Simulation summary

Within r2SCAN on HSE06 geometries, the vacancy–cadmium complex (v<sub>P</sub>–Cd<sub>Ga</sub>) in GaP (charge +1, spin 1/2, about Cs symmetry, nucleus: P with 4 Ga at 2.36 to 2.37 Å, 5.8 Å from the atom with the most spin, mean of 2 alike) (remark: this charge is never the stable one; the isotropic part lacks core polarization) is found to have an isotropic ³¹P hyperfine coupling a of 15.5 MHz and an axial ³¹P hyperfine coupling b (A∥ = a + 2b) of 1.87 MHz.